Simulation summary

| formula | space group | case | method | result |
|---|---|---|---|---|
| As2 Y3 | #166 | - | DFT-LDA | density of states within about 0.2 eV of the Fermi level 0.833 states/eV per atom |
| Al1 As2 B1 | #25 | +3% biaxial strain parallel to (001) | DFT (r2SCAN) | energy relative to the unstrained cell 17.29 meV/atom; mean in-plane stress, positive in tension 4.925 GPa |
| Al5 Co1 Zr1 | #123 | - | DFT (r2SCAN) | resistivity from phonons at 300 K (in the basal plane) 8.047 μΩ cm; resistivity from phonons at 300 K (along c) 14.64 μΩ cm; electron-phonon coupling constant λ 0.197; electrons' mean free path at 300 K 17.32 nm |
| ordered CdIn0.5Ga1.5O4 | #166 | at the lattice parameters of Zn2InGa3O8 | DSH | calculated smallest direct gap 4.832 eV |